ScMgAu [Pnma] | DFT (r2SCAN) | mean Bader basin volume V_Bader of Sc: 11.9 Å^3 | mean Bader basin volume V_Bader of Mg: 7.3 Å^3 | mean Bader basin volume V_Bader of Au: 40.0 Å^3
Rh2Ir9Pt [P4/mmm] | DFT (r2SCAN) | mean Bader basin volume V_Bader of Rh: 12.7 Å^3 | mean Bader basin volume V_Bader of Ir: 14.5 Å^3 | mean Bader basin volume V_Bader of Pt: 14.6 Å^3
ScMg2Pt [Cmcm] | DFT (r2SCAN) | mean Bader basin volume V_Bader of Sc: 13.9 Å^3 | mean Bader basin volume V_Bader of Mg: 9.3 Å^3 | mean Bader basin volume V_Bader of Pt: 46.3 Å^3
Ta5W4Zn [P4/mmm] | DFT (r2SCAN) | mean Bader basin volume V_Bader of Ta: 15.0 Å^3 | mean Bader basin volume V_Bader of W: 19.0 Å^3 | mean Bader basin volume V_Bader of Zn: 15.0 Å^3
HfZr14Nb [Amm2] | DFT (r2SCAN) | mean Bader basin volume V_Bader of Hf: 24.4 Å^3 | mean Bader basin volume V_Bader of Zr: 22.5 Å^3 | mean Bader basin volume V_Bader of Nb: 29.6 Å^3
La2Ru2Ge2B [C2/m] | DFT (r2SCAN) | mean Bader basin volume V_Bader of La: 22.3 Å^3 | mean Bader basin volume V_Bader of Ru: 20.8 Å^3 | mean Bader basin volume V_Bader of Ge: 21.4 Å^3 | mean Bader basin volume V_Bader of B: 12.0 Å^3
FeCo3 [Imma] | DFT (r2SCAN) | mean Bader basin volume V_Bader of Fe: 10.7 Å^3 | mean Bader basin volume V_Bader of Co: 11.3 Å^3
TlHgSbTe3 [Cmc21] | r²SCAN+rVV10 | mean Bader basin volume V_Bader of Tl: 30.8 Å^3 | mean Bader basin volume V_Bader of Hg: 24.8 Å^3 | mean Bader basin volume V_Bader of Sb: 25.2 Å^3 | mean Bader basin volume V_Bader of Te: 37.2 Å^3
C10H10Cu2O12 [P21/c] | r²SCAN+rVV10 | mean Bader basin volume V_Bader of Cu: 10.6 Å^3 | mean Bader basin volume V_Bader of H: 2.7 Å^3 | mean Bader basin volume V_Bader of C: 7.6 Å^3 | mean Bader basin volume V_Bader of O: 15.7 Å^3
CaAuGa [Imm2] | DFT (r2SCAN) | mean Bader basin volume V_Bader of Ca: 13.8 Å^3 | mean Bader basin volume V_Bader of Au: 29.5 Å^3 | mean Bader basin volume V_Bader of Ga: 20.7 Å^3
Dy3Ni6Ga2 [Im-3m] | DFT (r2SCAN) | mean Bader basin volume V_Bader of Dy: 17.9 Å^3 | mean Bader basin volume V_Bader of Ni: 14.0 Å^3 | mean Bader basin volume V_Bader of Ga: 16.7 Å^3
BaPtSb2 [Cmcm] | r²SCAN+rVV10 | mean Bader basin volume V_Bader of Ba: 27.2 Å^3 | mean Bader basin volume V_Bader of Pt: 25.6 Å^3 | mean Bader basin volume V_Bader of Sb: 29.3 Å^3